Calculations on a C atom (in C8H19HfN2; bonded to H, N, C and Hf) of the adsorbed product of the step O-Hf(NEt2)3* → O-Hf(NEt2)(NEtCHMe)* + HNEt2 (earlier: Hf(NEt2)4 binds at O-H and loses NEt2 as HNEt2) on (101) face of alpha-cristobalite SiO₂ carrying 4.9 hydroxyls per square nanometre as single silanols (adsorption density 0.61 nm⁻²) with HSE06 ΔSCF on r2SCAN+rVV10 geometries (remark: not checked against measurements; the product may have lower forms) yield a core-level C 1s binding-energy shift (relative to C bonded to 2 H, N and C in gaseous Hf(NEt2)4, a mean over 8 such atoms) of -1.87 eV.